Computed values

## cubic HfIr₃(100)/cubic TiC(100) interface
r²SCAN+rVV10 results
work of separation W_sep: 3.91 J m⁻²
closest atomic contact across the interface: 2.05 Å
contact potential: 0.502 eV

## orthorhombic LaInO₃(001)/cubic InP(110) interface
r²SCAN+rVV10 results
work of separation W_sep: 1.38 J m⁻²
closest atomic contact across the interface: 2.12 Å
potential step due to the interface dipole: -0.764 eV

## cubic Ac(111)/hexagonal WS₂(0001) interface
r²SCAN+rVV10 results
remark: this method failed a lab check: work of separation
work of separation W_sep: 1.10 J m⁻²

## orthorhombic KAuO₂(010)/cubic GaAs(110) interface
r²SCAN+rVV10 results
work of separation W_sep: 0.244 J m⁻²
closest atomic contact across the interface: 3.30 Å
potential step due to the interface dipole: -1.14 eV

## P63/mmc CaIn2P2(0001) on P212121 BaSiO3(001)
r²SCAN+rVV10 results
work of separation W_sep: 0.687 J m⁻²
closest atomic contact across the interface: 2.19 Å
potential step due to the interface dipole: 2.02 eV

## hexagonal Mg(0001)/hexagonal Os(0001) interface
r²SCAN+rVV10 results
work of separation W_sep: 3.10 J m⁻²
closest atomic contact across the interface: 2.62 Å
contact potential: -1.58 eV

## cubic Na₂S(110)/cubic InSb(110) interface
r²SCAN+rVV10 results
work of separation W_sep: 0.809 J m⁻²
closest atomic contact across the interface: 2.67 Å
potential step due to the interface dipole: -1.57 eV

## cubic K₂SnCl₆(100)/cubic PbS(100) interface, fit 3
r²SCAN+rVV10 results
work of separation W_sep: 0.239 J m⁻²
closest atomic contact across the interface: 3.23 Å
potential step due to the interface dipole: -0.593 eV

## Pm-3m ScPd3(110) on P-3m1 SrMg2As2(0001)
r²SCAN+rVV10 results
remark: this method failed a lab check: work of separation
work of separation W_sep: 2.40 J m⁻²

## rhombohedral LaAlO₃(101̄4)/cubic ScPtSb(110) interface
r²SCAN+rVV10 results
work of separation W_sep: 1.51 J m⁻²
closest atomic contact across the interface: 1.98 Å
potential step due to the interface dipole: -0.890 eV

## cubic Ti₃InN(100)/cubic TiC(100) interface
r²SCAN+rVV10 results
work of separation W_sep: 4.70 J m⁻²
closest atomic contact across the interface: 2.04 Å
contact potential: -0.840 eV

## tetragonal WSi₂(001)/tetragonal RuO₂(110) interface
r²SCAN+rVV10 results
work of separation W_sep: 3.78 J m⁻²
closest atomic contact across the interface: 1.62 Å
contact potential: -0.816 eV